Calculated properties

r2SCAN meta-GGA predicts that Os on Hf's site in monoclinic HfO2 [P21/c] (charge -2) has a mean Bader charge on 2 Hf atoms at 3.3 Å from the defect centre of 2.63 e, a q_Bader(O) for one atom 3.4 Å from the defect center of -1.30 e, a q_Bader(Hf) for one atom 3.4 Å from the defect center of 2.64 e, a mean Bader charge on 2 Hf atoms at 3.6 Å from the defect centre of 2.64 e, a q_Bader(O) for one atom 3.6 Å from the defect center of -1.29 e and a mean Bader charge on 2 Hf atoms at 3.9 Å from the defect centre of 2.62 e.

r2SCAN meta-GGA gives a single interstitial Hf atom in a-ZrB2 (relaxation started from the biggest holes in the network, averaged over sites) (remark: a learned potential made the glass) an atoms-in-molecules (AIM) charge on Hf at the saddle of the easiest diffusion jump of 1.11 e, a Hf Bader volume in the transition state for the lowest-barrier migration hop of 15.9 Å^3, a local magnetic moment of Hf at the transition state of the lowest-barrier jump of 0 μB and a shortest interatomic distance to Hf at the saddle point of the minimum-barrier jump of 2.29 Å.

r2SCAN meta-GGA predicts that Hf diffusing by the vacancy mechanism in W [Pm-3n] (on the W sublattice, in a pair with one W vacancy) has a Bader charge on Hf in the most stable configuration of 1.49 e, a magnetic moment of Hf in the lowest-energy state of 0 μB, a relaxation volume in the lowest-energy state of -2.7 Å^3 and a shortest Hf-W distance in the lowest-energy state of 2.77 Å.

r2SCAN on r2SCAN+rVV10 geometries predicts that a Hf atom (bonded to 3 N and 5 C) of intact adsorbed HfCp(NMe2)3 on TiO2(001) (anatase, hydroxylated, terminal OH at 4.7 nm⁻²) (surface coverage 0.78 nm⁻²) (remark: the real surface's full reconstruction is left out; at best metastable, as a reacted form is lower) has a Hf Bader charge (ground state) of 2.27 e, a Hf Bader charge (core-hole state, incl. hole charge) of 2.21 e and an adsorbate's uptake of Bader electrons in response to core ionisation (overstates the charge transfer) of 0.13.